Simulation summary

When MnPd$_{2}$Pt$_{2}$Zn$_{3}$ (space group Pmmm) is calculated with PBEsol, the ΔH$_{mix}$ relative to MnPd$_{4}$Zn$_{3}$ (Pmmm) and MnPt$_{4}$Zn$_{3}$ (Pmmm) is -2.817 meV/atom, the VRH Poisson's ratio is 0.328, the polycrystalline longitudinal sound velocity is 4.668 km/s, the speed of sound (shear waves, polycrystal) is 2.363 km/s and the elastic-constant Debye temperature T$_{D}$ is 327.5 K.